Interstitial C paired with Mg substituting for Cu in Cu [Fm-3m, cubic] (108-site cell, d_pair = 2.12 Å, 4 host neighbors in common, CN(C–Cu) = 5) was studied in r2SCAN meta-GGA (remark: not checked against measurements; may not be converged with the k-mesh), where its binding energy (positive for attraction) equals -0.031 eV. A pair of boron and oxygen interstitials in Al [Fm-3m, cubic] (pair at 4.42 Å in a cell of 108 lattice sites, no bridging host atoms, 6 Al in the first shell of B, 4 in that of O) was studied in r2SCAN meta-GGA (remark: not checked against measurements), where its binding energy (positive for attraction) equals -0.015 eV.